## Al₂GaP₂As [Imm2], +4.5% shear strain between [001] and [100]
PBEsol results
lowest optical phonon at the zone centre (negative if imaginary): 96.84 cm⁻¹

## Mn4SeTe3 [P4mm], on the lattice of Fe4SeTe3
PBE+D3(BJ) results
density of states within about 0.2 eV of the Fermi level: 0.761 states/eV per atom
spin polarisation near the Fermi level: 57.86 %
largest spin moment on one atom: 1.657 μB

## Rb₂Te (dirubidium telluride) [P6₃/mmc], at 3 GPa
revPBE+D3(BJ) results
hole mass (harmonic mean over directions): 0.449 m_e

## 4H-germanium carbide, +2% biaxial strain in the (0001) plane, other dimensions held
GFN1-xTB (tight binding) results
hole mass (harmonic mean over directions): 0.480 m_e
energy relative to the unstrained cell: 12.06 meV/atom
mean in-plane stress, positive in tension: 7.424 GPa

## cubic manganic oxide
PBE+U results
net magnetic moment: 1.6 μB per atom

## Ti₃ZrSi₈ [C222], +1.5% biaxial strain in the (001) plane, other dimensions held
PBE results
mean distance to the nearest neighbour: 2.588 Å
shortest distance from Ti to its first shell of neighbours: 2.578 Å
longest distance from Ti to its first shell of neighbours: 2.900 Å

## PtNa₂ [P6₃/mmc], +1% biaxial strain in the (10-10) plane
PBE results
lowest optical phonon at the zone centre (negative if imaginary): -27.66 cm⁻¹

## LaSi₂ (lanthanum disilicide) [I4/mmm]
r²SCAN results
volume: 26 Å³ per atom